Calculated properties

When HfCl4 adsorbed on a full inhibitor layer of aniline (bound by aniline → C6H6N* + ½ H2; 2.7 per nm²) on pristine W(110) (1.48 nm² cell) is calculated with transition-state theory on optB88-vdW//r2SCAN+rVV10 (remark: not checked against measurements; with estimated vibrations), the Arrhenius activation energy of molecular desorption at 250 °C is 0.68 eV, the log10 of the first-order rate constant for molecular desorption in s⁻¹ at 150 °C is 10.2, the log10 of the first-order rate constant for molecular desorption in s⁻¹ at 250 °C is 11.7 and the log10 of the first-order rate constant for molecular desorption in s⁻¹ at 350 °C is 12.8.

When H2 adsorbed on Cu2O(100) with 5.6 bridging OH per nm² (a model of copper's native oxide), carrying the product of Mo(cht)(CO)3 → Mo(cht)(CO)2* + CO (1.43 nm² cell) is calculated with transition-state theory on optB88-vdW//r2SCAN+rVV10 (remark: not checked against measurements; the reference surface relaxed to a lower form), the Arrhenius activation energy of molecular desorption at 250 °C is 0.03 eV, the log10 of the first-order rate constant for molecular desorption in s⁻¹ at 150 °C is 12.2, the log10 of the first-order rate constant for molecular desorption in s⁻¹ at 250 °C is 12.3, the log10 of the first-order rate constant for molecular desorption in s⁻¹ at 350 °C is 12.3 and the log10 of the first-order rate constant for molecular desorption in s⁻¹ at 450 °C is 12.3.

We ran transition-state theory on rev-vdW-DF2//r2SCAN+rVV10 on MoO2Cl2 adsorbed on a full inhibitor layer of pyrrole (bound by pyrrole → C4H4N* + ½ H2; 3.9 per nm²), less one molecule per cell, on clean TiN(100) (1.78 nm² cell) (remark: not checked against measurements; with estimated vibrations) and found that its Arrhenius activation energy of molecular desorption at 400 °C is 3.01 eV, its log10 of the first-order rate constant for molecular desorption in s⁻¹ at 250 °C is -9.9, its log10 of the first-order rate constant for molecular desorption in s⁻¹ at 400 °C is -3.4 and its log10 of the first-order rate constant for molecular desorption in s⁻¹ at 550 °C is 0.7.

When Co(CO)3(NO) adsorbed on a full inhibitor layer of (dimethylamino)trimethylsilane (bound by SiMe3(NMe2) → SiC5H14N* + ½ H2; 1.9 per nm²), less one molecule per cell, on pristine Ru(0001) (1.57 nm² cell) is calculated with transition-state theory on r2SCAN+rVV10 (remark: not checked against measurements; with estimated vibrations), the Arrhenius activation energy of molecular desorption at 250 °C is 3.87 eV, the log10 of the attempt frequency for molecular desorption in s⁻¹ at 250 °C is 19.6, the log10 of the first-order rate constant for molecular desorption in s⁻¹ at 150 °C is -26.5, the log10 of the first-order rate constant for molecular desorption in s⁻¹ at 250 °C is -17.6 and the log10 of the first-order rate constant for molecular desorption in s⁻¹ at 350 °C is -11.7.

When H2O adsorbed on a full inhibitor layer of bis(dimethylamino)dimethylsilane (bound by SiMe2(NMe2)2 + H* → SiC4H12N* + C2H7N; 2.0 per nm²) on amorphous MoO3 with 4.1 OH per nm² (a model of molybdenum's native oxide) (1.46 nm² cell) is calculated with transition-state theory on optB88-vdW//r2SCAN+rVV10 (remark: r2SCAN+rVV10 missed its lab check on layers' densities and losses; one patch of a glass that a learned potential made), the Arrhenius activation energy of molecular desorption at 250 °C is 0.73 eV, the log10 of the first-order rate constant for molecular desorption in s⁻¹ at 150 °C is 7.8, the log10 of the first-order rate constant for molecular desorption in s⁻¹ at 250 °C is 9.5, the log10 of the first-order rate constant for molecular desorption in s⁻¹ at 350 °C is 10.6 and the log10 of the first-order rate constant for molecular desorption in s⁻¹ at 450 °C is 11.4.

We ran transition-state theory on rev-vdW-DF2//r2SCAN+rVV10 on MoO2Cl2 adsorbed on a full inhibitor layer of aniline (bound by aniline + OH* → C6H6N* + H2O; 3.3 per nm²), less one molecule per cell, on hydroxylated hexagonal La2O3(0001), with 10.0 OH per nm² (1.20 nm² cell) (remark: not checked against measurements; the slab has a lower form; the surface has many forms, and lower ones may exist; with estimated vibrations) and found that its Arrhenius activation energy of molecular desorption at 400 °C is 1.23 eV, its log10 of the first-order rate constant for molecular desorption in s⁻¹ at 250 °C is 6.5, its log10 of the first-order rate constant for molecular desorption in s⁻¹ at 400 °C is 9.2 and its log10 of the first-order rate constant for molecular desorption in s⁻¹ at 550 °C is 10.8.

When bis(acetylacetonato)dioxomolybdenum adsorbed on a full inhibitor layer of aniline (bound by aniline + OH* → C6H6N* + H2O; 4.5 per nm²), less one molecule per cell, on a-Al2O3 with an OH site density of 7.2 sites/nm² (1.11 nm² cell) is calculated with transition-state theory on r2SCAN+rVV10 (remark: not checked against measurements; crowded by its periodic images; one patch of a glass that a learned potential made; the slab has a lower form; with estimated vibrations), the Arrhenius activation energy of molecular desorption at 250 °C is 0.75 eV, the log10 of the attempt frequency for molecular desorption in s⁻¹ at 250 °C is 18.6, the log10 of the first-order rate constant for molecular desorption in s⁻¹ at 150 °C is 9.7, the log10 of the first-order rate constant for molecular desorption in s⁻¹ at 250 °C is 11.4 and the log10 of the first-order rate constant for molecular desorption in s⁻¹ at 350 °C is 12.5.

We ran transition-state theory on HSE06-D3(BJ)//r2SCAN+rVV10 on bis(ethylcyclopentadienyl)ruthenium adsorbed on a full inhibitor layer of (dimethylamino)trimethylsilane (bound by SiMe3(NMe2) → SiC3H9* + C2H6N*; 0.8 per nm²) on clean amorphous HfO2 (1.19 nm² cell) (remark: not checked against measurements; one patch of a glass that a learned potential made; with estimated vibrations) and found that its Arrhenius activation energy of molecular desorption at 250 °C is 1.23 eV, its log10 of the first-order rate constant for molecular desorption in s⁻¹ at 150 °C is 3.5, its log10 of the first-order rate constant for molecular desorption in s⁻¹ at 250 °C is 6.4 and its log10 of the first-order rate constant for molecular desorption in s⁻¹ at 350 °C is 8.3.

When HfCl4 adsorbed on a full inhibitor layer of (dimethylamino)dimethyl(3,3,3-trifluoropropyl)silane (bound by SiMe2(C2H4CF3)(NMe2) + H* → SiC5H10F3* + C2H7N; 2.1 per nm²), less one molecule per cell, on a-SiO2 with an OH site density of 4.1 sites/nm² (1.45 nm² cell) is calculated with transition-state theory on optB88-vdW//r2SCAN+rVV10 (remark: not checked against measurements; one patch of a glass that a learned potential made; the slab has a lower form; with estimated vibrations), the Arrhenius activation energy of molecular desorption at 250 °C is 1.01 eV, the log10 of the first-order rate constant for molecular desorption in s⁻¹ at 150 °C is 5.8, the log10 of the first-order rate constant for molecular desorption in s⁻¹ at 250 °C is 8.1 and the log10 of the first-order rate constant for molecular desorption in s⁻¹ at 350 °C is 9.6.

We ran transition-state theory on r2SCAN+rVV10 on bis(acetylacetonato)dicarbonylruthenium adsorbed on wurtzite CoO(0001) with 5.7 bridging OH per nm² (a model of native cobalt oxide) (1.40 nm² cell) (remark: not checked against measurements; a lower, reacted state exists) and found that its Arrhenius activation energy of molecular desorption at 250 °C is 0.96 eV, its log10 of the attempt frequency for molecular desorption in s⁻¹ at 250 °C is 18.8, its log10 of the first-order rate constant for molecular desorption in s⁻¹ at 150 °C is 7.4, its log10 of the first-order rate constant for molecular desorption in s⁻¹ at 250 °C is 9.6, its log10 of the first-order rate constant for molecular desorption in s⁻¹ at 350 °C is 11.0 and its log10 of the first-order rate constant for molecular desorption in s⁻¹ at 450 °C is 12.1.

We ran transition-state theory on r2SCAN+rVV10 on H2 adsorbed on hydroxylated monoclinic ZrO2(-111), with 4.5 bridging OH per nm², carrying the product of O-H* + Ru(dmpd)2 → O-Ru(dmpd)* + Hdmpd (1.33 nm² cell) (remark: not checked against measurements; includes a rearrangement of the surface; the precursor's own reaction is doubtful) and found that its Arrhenius activation energy of molecular desorption at 250 °C is 0.37 eV, its log10 of the attempt frequency for molecular desorption in s⁻¹ at 250 °C is 15.8, its log10 of the first-order rate constant for molecular desorption in s⁻¹ at 150 °C is 11.3, its log10 of the first-order rate constant for molecular desorption in s⁻¹ at 250 °C is 12.2, its log10 of the first-order rate constant for molecular desorption in s⁻¹ at 350 °C is 12.7 and its log10 of the first-order rate constant for molecular desorption in s⁻¹ at 450 °C is 13.1.

When H2O adsorbed on a full inhibitor layer of 3-hexyne (bound by hexyne → C6H9* + ½ H2; 3.0 per nm²) on pristine Pt(111) (1.67 nm² cell) is calculated with transition-state theory on rev-vdW-DF2//r2SCAN+rVV10 (remark: r2SCAN+rVV10 missed its lab check on layers' densities and losses), the Arrhenius activation energy of molecular desorption at 250 °C is 0.12 eV, the log10 of the first-order rate constant for molecular desorption in s⁻¹ at 150 °C is 12.3, the log10 of the first-order rate constant for molecular desorption in s⁻¹ at 250 °C is 12.6, the log10 of the first-order rate constant for molecular desorption in s⁻¹ at 350 °C is 12.7 and the log10 of the first-order rate constant for molecular desorption in s⁻¹ at 450 °C is 12.8.

When bis(cyclopentadienyl)ruthenium adsorbed on a-Si2N2O with mixed termination (1.7 NH2 + 3.4 OH + 3.4 NH per nm²) (1.18 nm² cell) is calculated with transition-state theory on HSE06-D3(BJ)//r2SCAN+rVV10 (remark: not checked against measurements; one patch of a glass that a learned potential made; the slab has a lower form), the Arrhenius activation energy of molecular desorption at 250 °C is 0.73 eV, the log10 of the first-order rate constant for molecular desorption in s⁻¹ at 150 °C is 7.8, the log10 of the first-order rate constant for molecular desorption in s⁻¹ at 250 °C is 9.5, the log10 of the first-order rate constant for molecular desorption in s⁻¹ at 350 °C is 10.6 and the log10 of the first-order rate constant for molecular desorption in s⁻¹ at 450 °C is 11.4.

We ran transition-state theory on optB88-vdW//r2SCAN+rVV10 on H2 adsorbed on amorphous Ta2O5 with 4.7 OH per nm² after the reaction O-H* + MoO2(acac)2 → O-MoO2(acac)* + Hacac (1.27 nm² cell) (remark: not checked against measurements; one patch of a glass that a learned potential made; the precursor's own reaction is doubtful; the reference surface relaxed to a lower form; the slab has a lower form) and found that its Arrhenius activation energy of molecular desorption at 250 °C is 0.04 eV, its log10 of the first-order rate constant for molecular desorption in s⁻¹ at 150 °C is 12.7, its log10 of the first-order rate constant for molecular desorption in s⁻¹ at 250 °C is 12.8, its log10 of the first-order rate constant for molecular desorption in s⁻¹ at 350 °C is 12.9 and its log10 of the first-order rate constant for molecular desorption in s⁻¹ at 450 °C is 12.9.

We ran transition-state theory on rev-vdW-DF2//r2SCAN+rVV10 on tetrakis(ethylmethylamido)hafnium adsorbed on Mo(110), with half a layer of O in threefold hollows (2×1) (1.12 nm² cell) (remark: not checked against measurements; crowded by its periodic images) and found that its Arrhenius activation energy of molecular desorption at 250 °C is 2.19 eV, its log10 of the first-order rate constant for molecular desorption in s⁻¹ at 150 °C is -2.0, its log10 of the first-order rate constant for molecular desorption in s⁻¹ at 250 °C is 3.0, its log10 of the first-order rate constant for molecular desorption in s⁻¹ at 350 °C is 6.4 and its log10 of the first-order rate constant for molecular desorption in s⁻¹ at 450 °C is 8.8.

When (1,3-cyclohexadiene)(p-cymene)ruthenium adsorbed on pristine Co(0001) (1.47 nm² cell) is calculated with transition-state theory on rev-vdW-DF2//r2SCAN+rVV10 (remark: this method missed its lab check on desorption; a lower, reacted state exists), the Arrhenius activation energy of molecular desorption at 250 °C is 1.17 eV, the log10 of the first-order rate constant for molecular desorption in s⁻¹ at 150 °C is 4.9, the log10 of the first-order rate constant for molecular desorption in s⁻¹ at 250 °C is 7.6, the log10 of the first-order rate constant for molecular desorption in s⁻¹ at 350 °C is 9.3 and the log10 of the first-order rate constant for molecular desorption in s⁻¹ at 450 °C is 10.6.